Compound, System, Theory, Remark, Result
zero-bias MIM junction of FE Hf0.5Zr0.5O2(001) (Pca2_1) with Mo(110) on both sides, "8 cation planes thick, ordered alloy, bcc Mo strained to fit the film, abrupt single-domain model, polarization counted from cubic fluorite, with La in place of all the outermost cations and 1/2 O removed for each outermost cation at its top interface, polarized away from the top interface, planes counted from the interface that the polarization points away from", r²SCAN+rVV10, not checked against measurements, Bader charge averaged over the cations in cation plane 7 2.66 e; Bader charge averaged over the cations in cation plane 8 2.27 e
orthorhombic (Pca2_1) HfO2(001) ferroelectric capacitor with Ta-terminated TaN(111) electrodes at zero bias, "monodomain film 8 cation layers thick, rock-salt TaN strained into registry with it, atomically sharp interfaces, cubic fluorite taken as zero polarization, layer count starting next to the electrode that P points away from", r²SCAN+rVV10, not checked against measurements; an electrode reconstructed, Bader charge averaged over the cations in cation plane 7 2.65 e; Bader charge averaged over the cations in cation plane 8 2.13 e
a shorted capacitor of polar (Pca21) Hf0.5Zr0.5O2 (001) between O-ended IrO2(100) electrodes, "8 cation planes thick, ordered alloy, rutile IrO2 strained to fit the film, abrupt single-domain model, polarization counted from cubic fluorite, polarized from bottom to top, with one O vacancy in the outermost layer at the bottom interface, one per 79 Å², neutral cell, planes counted from the interface that the polarization points away from", r²SCAN+rVV10, not checked against measurements; the film became distorted at an interface, Bader charge averaged over the cations in cation plane 7 2.66 e; Bader charge averaged over the cations in cation plane 8 2.62 e
a shorted capacitor of wurtzite AlN (0001) between Pd(111) electrodes, "8 cation planes thick, fcc Pd strained to fit the film, abrupt single-domain model, planes counted from the interface that the polarization points away from", r²SCAN+rVV10, not checked against measurements, Bader charge averaged over the cations in cation plane 7 2.40 e; Bader charge averaged over the cations in cation plane 8 2.32 e
NiSi2(001)/Pca2_1-HfO2(001)/NiSi2(001) junction in short circuit with Si termination of both electrodes, "8 cation planes thick, fluorite-type NiSi2 strained to fit the film, abrupt single-domain model, polarization counted from cubic fluorite, planes counted from the interface that the polarization points away from", r²SCAN+rVV10, not checked against measurements; the electrode is strained by up to 6.7%; an electrode reconstructed, Bader charge averaged over the cations in cation plane 7 2.65 e; Bader charge averaged over the cations in cation plane 8 2.32 e
a shorted capacitor of polar (Pca21) ZrO2 (001) between Re(0001) electrodes, "8 cation planes thick, hcp Re strained to fit the film, abrupt single-domain model, polarization counted from cubic fluorite, planes counted from the interface that the polarization points away from", r²SCAN+rVV10, not checked against measurements; the electrode is strained by up to 6.0%, Bader charge averaged over the cations in cation plane 7 2.68 e; Bader charge averaged over the cations in cation plane 8 2.38 e
orthorhombic (Pca2_1) Hf0.5Zr0.5O2(001) ferroelectric capacitor with Ti-terminated TiN(111) electrodes at zero bias, "10 cation planes thick, ordered alloy, rock-salt TiN strained to fit the film, abrupt single-domain model, polarization counted from cubic fluorite, planes counted from the interface that the polarization points away from", r²SCAN+rVV10, not checked against measurements; the film became distorted at an interface, Bader charge averaged over the cations in cation plane 7 2.67 e; Bader charge averaged over the cations in cation plane 8 2.63 e; Bader charge averaged over the cations in cation plane 9 2.54 e; Bader charge averaged over the cations in cation plane 10 1.96 e
shorted ferroelectric capacitor with P4mm KNbO3(001) meeting the terminal Ir plane of IrAl(001) at both interfaces, "17-cation-layer film, KO termination, CsCl-structured IrAl strained to the film lattice, abrupt monodomain model, polarization pointing from the first layer to the last", r²SCAN+rVV10, not checked against measurements; the electrode is strained by up to 6.1%, Bader charge averaged over the cations in cation plane 7 0.83 e; Bader charge averaged over the cations in cation plane 8 2.86 e; Bader charge averaged over the cations in cation plane 9 0.83 e; Bader charge averaged over the cations in cation plane 10 2.86 e; Bader charge averaged over the cations in cation plane 11 0.83 e; Bader charge averaged over the cations in cation plane 12 2.86 e
a shorted capacitor of wurtzite GaN (0001) between O-ended RuO2(101) electrodes, "8 cation planes thick, rutile RuO2 strained to fit the film, single domain, planes counted from the interface that the polarization points away from", r²SCAN+rVV10, not checked against measurements; the electrode is strained by up to 5.2%; an electrode reconstructed; an interface reacted, Bader charge averaged over the cations in cation plane 7 1.61 e; Bader charge averaged over the cations in cation plane 8 1.57 e
tetragonal P4mm PbTiO3(001) ferroelectric capacitor with Pt(001) electrodes under short-circuit boundary conditions, "17 cation planes thick, ending in PbO, fcc Pt strained to fit the film, abrupt single-domain model, planes counted from the interface that the polarization points away from", r²SCAN+rVV10, not checked against measurements, Bader charge averaged over the cations in cation plane 7 1.43 e; Bader charge averaged over the cations in cation plane 8 2.29 e; Bader charge averaged over the cations in cation plane 9 1.43 e; Bader charge averaged over the cations in cation plane 10 2.29 e; Bader charge averaged over the cations in cation plane 11 1.43 e; Bader charge averaged over the cations in cation plane 12 2.29 e
orthorhombic (Pca2_1) Hf0.5Zr0.5O2(001) ferroelectric capacitor with Ta-terminated TaN(111) electrodes at zero bias, "8 cation planes thick, ordered alloy, rock-salt TaN strained to fit the film, abrupt single-domain model, polarization counted from cubic fluorite, polarized from bottom to top, with one O moved from the film's outermost layer into the electrode at the top interface, one per 79 Å², neutral cell, planes counted from the interface that the polarization points away from", r²SCAN+rVV10, not checked against measurements; an electrode reconstructed; the vacancy moved or changed its form; the defect is spread over several sites, Bader charge averaged over the cations in cation plane 7 2.66 e; Bader charge averaged over the cations in cation plane 8 2.15 e
shorted thin-film capacitor of wurtzite-structured Al0.67Sc0.33N(0001) with Ti-terminated TiN(111) as top and bottom electrodes, "film thickness: 10 cation planes, alloy order: zigzag minority-cation chains, electrodes: rock-salt TiN strained to the film, interfaces: abrupt, single domain, plane order: tail to head of P", r²SCAN+rVV10, not checked against measurements; the electrode is strained by up to 5.6%, Bader charge averaged over the cations in cation plane 7 2.23 e; Bader charge averaged over the cations in cation plane 8 2.23 e; Bader charge averaged over the cations in cation plane 9 2.22 e; Bader charge averaged over the cations in cation plane 10 1.75 e
wurtzite Zn0.67Mg0.33O(0001) capacitor with short-circuited Ir(111) electrodes, "single-domain ordered alloy film of 8 cation planes, less abundant cation in zigzag chains, atomically sharp contacts to fcc iridium strained to the film, first plane at the interface P points away from", r²SCAN+rVV10, not checked against measurements, Bader charge averaged over the cations in cation plane 7 1.40 e; Bader charge averaged over the cations in cation plane 8 1.28 e
zero-bias MIM junction of FE Hf0.5Zr0.5O2(001) (Pca2_1) with Ir(110) on both sides, "8 cation planes thick, ordered alloy, fcc Ir strained to fit the film, abrupt single-domain model, polarization counted from cubic fluorite, polarized from bottom to top, with one O vacancy in the outermost layer at the top interface, one per 79 Å², neutral cell, planes counted from the interface that the polarization points away from", r²SCAN+rVV10, not checked against measurements, Bader charge averaged over the cations in cation plane 7 2.66 e; Bader charge averaged over the cations in cation plane 8 2.41 e
short-circuited SrIrO3/BaTiO3/SrIrO3 (001) capacitor with a tetragonal P4mm film and IrO2-terminated electrodes, "17 cation planes thick, ending in BaO, cubic perovskite SrIrO3 strained to fit the film, abrupt single-domain model, planes counted from the interface that the polarization points away from", r²SCAN+rVV10, not checked against measurements, Bader charge averaged over the cations in cation plane 7 1.56 e; Bader charge averaged over the cations in cation plane 8 2.30 e; Bader charge averaged over the cations in cation plane 9 1.56 e; Bader charge averaged over the cations in cation plane 10 2.30 e; Bader charge averaged over the cations in cation plane 11 1.56 e; Bader charge averaged over the cations in cation plane 12 2.30 e
a shorted capacitor of polar (Pca21) Hf0.5Zr0.5O2 (001) between CoSi2(110) electrodes, "8 cation planes thick, ordered alloy, fluorite-type CoSi2 strained to fit the film, abrupt single-domain model, polarization counted from cubic fluorite, planes counted from the interface that the polarization points away from", r²SCAN+rVV10, not checked against measurements, Bader charge averaged over the cations in cation plane 7 2.66 e; Bader charge averaged over the cations in cation plane 8 2.38 e